Compound; System; Method; Remark; Vacuum level at the polarization's positive face minus that at its negative face [eV]
a free-standing (011) film of 8 cation layers cut from polar orthorhombic (Pca21) HfO2; polar axis c, with 4 H2O taken up on each face and 1 × (H⁺ taken off on the positive face and H⁺ added on the negative face) per 37 Å² cell; PBEsol on r2SCAN+rVV10 geometries; "not checked against measurements; some molecules are loosely bound and turn easily; sensitive to the arrangement of H"; 1.46
a free-standing (001) film of 4 cation layers cut from polar orthorhombic (Pca21) ZrO2; polar axis c, with 2 H2O taken up on each face per 27 Å² cell, faces named by its polarization as cut; LDA on r2SCAN+rVV10 geometries; "not checked against measurements; the film left that phase as it relaxed, and what it became depends on the search; sensitive to the arrangement of H"; -0.02
isolated slab with 2 metal-atom layers built from bulk ferroelectric Pca21 Hf₀.₅Zr₀.₅O₂ in the (100) orientation; polar axis c, Hf and Zr in alternate planes, with 2 H2O taken up on each face per 26 Å² cell; r2SCAN+rVV10; "not checked against measurements; sensitive to the arrangement of H"; -0.17